DFT results

compound  symmetry  system  theory  ionization potential (IP) [eV]
chalcopyrite ZnGeP2  I-42d  (110) surface, 7.8 Å film  LDA  5.42
GaIn2As3(100) surface  I-4m2, tetragonal  6.3 Å thick film  LDA  5.06
HfTiO4  P2/c  (001) surface, 7.6 Å film  r²SCAN  6.31
BaZnOS  Cmcm  (100) surface, 5.9 Å film  optB88-vdW  4.36
Al2GaSbAs2(100) surface  I-4m2, tetragonal  8.4 Å thick film  PBE+D3  4.86
In6SbAs2P3(10-10) surface  P31m, trigonal  6.5 Å thick film  r²SCAN  5.38
ordered In0.6Ga0.4P0.8As0.2(010) surface  Imm2, orthorhombic  8.1 Å thick film  LDA  5.08
ordered Na0.75Li0.25I(10-10) surface  R-3m, rhombohedral  3.9 Å thick film  PBE  5.55
skippenite (Bi2Se2Te)  -  two-dimensional crystal, layer number N = 1  PBE+D3(BJ)  5.88
beta-germanium(IV) nitride(0001) surface  P6_3/m, hexagonal  4.6 Å thick film  PBE  6.07
CdBe3S3Se(11-20) surface  R3m, rhombohedral  9.0 Å thick film  r²SCAN  5.62
BiSbSeTe2  C2/m, monoclinic  two-dimensional crystal, layer count 2  HSE06@PBE  4.99